Task: estimate the DFT-PBE result for LiMnF₃ (Pccn, orthorhombic).
Answer: V/N 12 A^3/atom

Task: estimate the DFT (LDA) result for ordered Ba₀.₅Sr₀.₅F₂ (P4/mmm, tetragonal) (remark: doubtful).
Answer: directionally averaged hole effective mass (harmonic mean) 2.646 mₑ

Task: estimate the DFT-PBE result for Mg2SiGeO6 (R3).
Answer: formation enthalpy -2.3 eV per atom

Q: What does PET-MAD-S 1.6+D3(BJ) (machine-learned potential) give for gamma-GaSe (R3m, rhombohedral) (+3% biaxial strain parallel to (0001), zero out-of-plane strain)?
A: The lowest Γ-point phonon frequency excluding acoustic modes (imaginary reported as negative) is 56.09 1/cm.

Q: What does DFT (LDA) give for TaMoN2 (P3m1)?
A: The DOS near EF (about ±0.2 eV) is 0.329 states/eV per atom.

Q: What does DFT-PBEsol give for NbSi₇C₈ (P3m1, trigonal)?
A: The formation enthalpy is -0.2 eV per atom.

Task: estimate the MEAM (force field) result for Fe (I4/mmm) (-2.4% biaxial strain in the (110) plane).
Answer: largest normal-mode wavenumber at the simulation cell's Brillouin-zone center 243.8 1/cm, energy difference ΔE with respect to the unstrained lattice 2.780 meV/atom and average in-plane stress (σxx + σyy)/2 (tensile > 0) -1.280 GPa

Task: estimate the BLYP result for ordered Ta₀.₅Nb₀.₅TiO₄ (Pmmm, orthorhombic).
Answer: DOS near EF (about ±0.4 eV) 0.553 states/eV per atom, spin polarisation in the vicinity of the Fermi level 27.06 % and largest single-site spin moment (m_max) 0.352 μ_B

Task: estimate the DFT-PBE result for a sheet of WSe2.
Answer: ionization potential (IP) 5.1 eV

Task: estimate the DFT (LDA) result for 1T-NbS₂.
Answer: elastic stiffness c13 20.90 GPa, elastic stiffness c33 82.25 GPa, elastic stiffness c44 34.38 GPa and ν_VRH 0.191

Task: estimate the Stillinger-Weber (force field) result for ordered ZnSe₀.₄Te₀.₆ (R3m, rhombohedral) (-2% isotropic strain within the (101̄0) plane).
Answer: energy difference ΔE with respect to the unstrained lattice 7.757 meV/atom and average in-plane stress (σxx + σyy)/2 (tensile > 0) -2.485 GPa

Task: estimate the PET-OMat-S (machine-learned potential) result for ordered In₀.₇₅Al₀.₂₅Sb₀.₇₅As₀.₂₅ (Pm, monoclinic) (remark: without LO-TO splitting).
Answer: highest-frequency Γ mode without LO–TO splitting 275 1/cm

Task: estimate the r2SCAN+rVV10 result for VMoSSe₃ (P3m1, trigonal).
Answer: net spin moment 0.2 Bohr magnetons per atom

Task: estimate the DFT-PBEsol result for KLaTi2O6 (P4/mmm).
Answer: total-energy difference E − E(ordered Pmm2) 20.26 meV/atom

Task: estimate the DFT (LDA) result for NbMoIrAg (Pmm2, orthorhombic) (with the lattice vectors of WMoIrAg).
Answer: ⟨dNN⟩ 2.735 Å and average Nb-site bond length (12 nearest neighbors) 2.764 Å

Q: What does GW (G0W0@PBEsol) give for cubic CsO₄Cl (F4̄3m, cubic) (+2.4% isotropic strain within the (001) plane)?
A: The theoretical direct gap Eg,dir is 8.555 eV.